Calculated properties

freestanding HfO2 membrane with (010) faces and 6 cation layers, derived from the monoclinic P21/c polymorph, 1 HF(ads) per side per cell, cell area 26 Å² / r2SCAN+rVV10 (remark: the same calculation in HSE06 missed its lab check; sensitive to the arrangement of H; the k-mesh can miss a band edge) / ionisation energy I from bulk Ev (mean of top and bottom faces): 7.87 eV
unsupported 8-cation-layer (011) slab cleaved from ferroelectric o-Hf0.5Zr0.5O2 (Pca21), P ∥ c, alt. Hf/Zr planes, O swapped for 2 F on both sides, 2× per side per 37 Å² / one-shot HSE06 on r2SCAN+rVV10 orbitals and geometries (remark: not checked against measurements; the k-mesh can miss a band edge) / IP of the P+ surface: 8.97 eV / ionisation energy at the polarisation's negative face: 10.63 eV / electron affinity of the positive polar surface: 4.32 eV / electron affinity E_vac − EC on the side with negative bound polarization charge: 5.98 eV / calculated bandgap energy (counting any surface states): 4.65 eV
freestanding ZrO2 membrane with (100) faces and 6 cation layers, derived from the antipolar orthorhombic Pbca polymorph, Miller indices referred to a 10.1 × 5.3 × 5.1 Å cell, 3 H2O adsorbed per 27 Å² surface cell on each side / r2SCAN+rVV10 (remark: not checked against measurements; some molecules are loosely bound and turn easily; sensitive to the arrangement of H; the k-mesh can miss a band edge) / energy from the valence band maximum to the vacuum level (average of both surfaces): 6.50 eV / electron affinity referenced to the mean vacuum level of the two surfaces: 2.04 eV / calculated bandgap energy (counting any surface states): 4.47 eV
(100) slab in vacuum with 8 cation layers cleaved from bulk rock-salt MgO (space group Fm-3m), (2×2) surface cell of 35 Å², 1 H2O adsorbed per side / r2SCAN+rVV10 (remark: the same calculation in HSE06 missed its lab check; sensitive to the arrangement of H; the k-mesh can miss a band edge) / ionisation energy I from bulk Ev (mean of top and bottom faces): 5.55 eV
freestanding (0001)-oriented film of wurtzite AlN (P63mc, 6 cation layers thick), 2×2 in-plane cell, positive termination decorated with F⁻ and negative termination with H⁺, 3 of each per 33 Å² / r2SCAN+rVV10 (remark: the same calculation in HSE06 missed its lab check; sensitive to the arrangement of H; the k-mesh can miss a band edge) / ionization energy from the bulk VBM at the positive polar surface: 9.64 eV / ionization energy (IE) from the bulk VBM at the face with negative polarization charge: 4.26 eV
a free-standing (001) film of 6 cation layers cut from β (C2/m) Ga2O3, indexed on a 12.2 × 3.0 × 5.8 Å cell, 2×1 cell, with 1 × (3 O replaced by 2 N) on each face per 37 Å² cell / one-shot HSE06 on r2SCAN+rVV10 orbitals and geometries (remark: this method missed its lab check; the k-mesh can miss a band edge) / ionisation energy I from bulk Ev (mean of top and bottom faces): 9.17 eV
a free-standing (110) film of 8 cation layers cut from cubic (fluorite, Fm-3m) CeO2, bare / r2SCAN+rVV10 (remark: not checked against measurements; the k-mesh can miss a band edge) / energy from the valence band maximum to the vacuum level (average of both surfaces): 5.10 eV / electron affinity referenced to the mean vacuum level of the two surfaces: 3.31 eV / calculated bandgap energy (counting any surface states): 1.79 eV
freestanding Hf0.5Zr0.5O2 membrane with (-111) faces and 6 cation layers, derived from the monoclinic P21/c polymorph, Hf and Zr in alternate planes, bare, doped with 1 Sr for Hf and 1 O vacancy per 44 Å² cell, dopants in the second cation layer / r2SCAN+rVV10 (remark: not checked against measurements; includes a move of the O vacancy to the surface; the k-mesh can miss a band edge) / ionisation energy I for the face near the dopant sites: 6.20 eV / IP (far surface): 6.83 eV / electron affinity of the surface near the dopants: 2.53 eV / electron affinity (E_vac − EC), far face: 3.16 eV / calculated bandgap energy (counting any surface states): 3.67 eV
a free-standing (-201) film of 8 cation layers cut from θ (C2/m) Al2O3, indexed on a 11.8 × 2.9 × 5.6 Å cell, bare / one-shot HSE06 on r2SCAN+rVV10 orbitals and geometries (remark: not checked against measurements; the k-mesh can miss a band edge) / energy from the valence band maximum to the vacuum level (average of both surfaces): 8.82 eV / electron affinity referenced to the mean vacuum level of the two surfaces: 2.67 eV / calculated bandgap energy (counting any surface states): 6.16 eV
a free-standing (001) film of 6 cation layers cut from polar orthorhombic (Pca21) Hf0.5Zr0.5O2, polar axis c, Hf and Zr in alternate planes, 1×2 cell, with 2 × (OH⁻ added on the positive face and H⁺ added on the negative face), doped with 1 Ge for Hf per 53 Å² cell, dopants in the outermost cation layer at the polarization's negative face / one-shot HSE06 on r2SCAN+rVV10 orbitals and geometries (remark: not checked against measurements; includes a lasting rearrangement of the host; sensitive to the arrangement of H; the k-mesh can miss a band edge) / IP of the P+ surface: 7.56 eV / ionisation energy at the polarisation's negative face: 7.88 eV / electron affinity of the positive polar surface: 2.19 eV / electron affinity E_vac − EC on the side with negative bound polarization charge: 2.52 eV / calculated bandgap energy (counting any surface states): 5.36 eV